Simulation summary

## Ag at the Σ11 (113)[11̄0] symmetric tilt grain boundary of fcc Ir, most compressed Ir substitutional site, solute coverage 1/0.86 nm⁻²
r²SCAN results
remark: this method missed its lab check
dopant or impurity segregation energy, bulk Ir substitutional site as zero (negative if trapped): -0.03 eV

## Al at the Ir(111)/TiN(111) coincidence interface with N-terminated TiN, 1 solute per 1.02 nm², 16:13 surface unit cell match, twist angle 13.9°, TiN strain 0.8% and 0.8%
r²SCAN results
remark: not checked against measurements; an idealized interface, with no sites tried inside the TiN
lowest segregation energy, referenced to a substitutional site in bulk Ir (negative values favour segregation): -0.81 eV